Q: What does r2SCAN+rVV10 give for Co9B2Si4 (I-42m)?
A: The density of states within about 0.4 eV of the Fermi level is 0.453 states/eV per atom, the spin polarisation near the Fermi level is -17.01 % and the largest spin moment on one atom is 0.864 μB.

Task: estimate the hybrid DFT (HSE06) result for a Ni_Pt center (site 1 of 2) in tetragonal Pt₃Al (I4/mcm) (site fraction 1/24).
Answer: density of states within about 0.4 eV of the Fermi level 0.419 states/eV per atom

Q: What does DFT (r2SCAN) give for Bi substituting for Sb in Zr6PtSb2 (P31m) (1 in 12)?
A: The density of states within about 0.4 eV of the Fermi level is 0.659 states/eV per atom.

Task: estimate the vdW-DF-C09 result for a V_Ag⁰ center in monoclinic Ba₈RhPtAg₂ (P2/m) (periodic cell with 24 atoms).
Answer: density of states within about 0.4 eV of the Fermi level 0.565 states/eV per atom

Task: estimate the optPBE-vdW result for a neutral Hf vacancy in HfTaAl4 (F-43m) (48-atom cell).
Answer: density of states within about 0.4 eV of the Fermi level 0.416 states/eV per atom

Q: What does optB88-vdW give for monoclinic Ti₃GaC (C2/m)?
A: The density of states within about 0.4 eV of the Fermi level is 0.805 states/eV per atom.

Task: estimate the hybrid DFT (HSE06) result for Mo substituting for V in Zr2V3Ir (R-3m) (1 in 12) (remark: doubtful: the average over energy may be far from the value at the Fermi level itself, and can even change the other way).
Answer: density of states within about 0.4 eV of the Fermi level 0.470 states/eV per atom

Task: estimate the DFT (r2SCAN) result for monoclinic SnGe₄ (Cm).
Answer: density of states within about 0.4 eV of the Fermi level 0.033 states/eV per atom

Q: What does DFT-PBEsol give for Mo substituting for Ir (site 1 of 2) in FeIr3 (P4/mmm) (1 in 24)?
A: The density of states within about 0.4 eV of the Fermi level is 1.081 states/eV per atom, the net spin moment of the cell is 0.001 μB and the largest spin moment on one atom is 2.291 μB.

Q: What does DFT (r2SCAN) give for tetragonal LaNiGa₃ (I4mm)?
A: The density of states within about 0.4 eV of the Fermi level is 0.468 states/eV per atom.

Q: What does DFT-PBEsol give for a Cᵢ⁰ center in hexagonal TaW₄MoN₆ (P-6m2) (periodic cell with 48 atoms)?
A: The density of states within about 0.4 eV of the Fermi level is 0.407 states/eV per atom.

Task: estimate the r2SCAN+SOC result for monoclinic Sn₄AsSeS₂ (P2/m).
Answer: density of states within about 0.4 eV of the Fermi level 0.345 states/eV per atom

Q: What does DFT (r2SCAN) give for a neutral Rb vacancy (16-fold site) in Rb5Hg19 (I4/m) (24-atom cell)?
A: The density of states within about 0.4 eV of the Fermi level is 0.325 states/eV per atom.

Task: estimate the HSE03 result for rhombohedral Mg₂NiCu₃ (R-3m).
Answer: density of states within about 0.4 eV of the Fermi level 0.290 states/eV per atom

Task: estimate the DFT (LDA) result for a Te_Sb center in orthorhombic Ca₃InNSb₂ (Immm) (site fraction 1/10).
Answer: density of states within about 0.4 eV of the Fermi level 0.144 states/eV per atom

Task: estimate the hybrid DFT (HSE06) result for tetragonal TiTa₂W₅ (I4/mmm).
Answer: density of states within about 0.4 eV of the Fermi level 0.724 states/eV per atom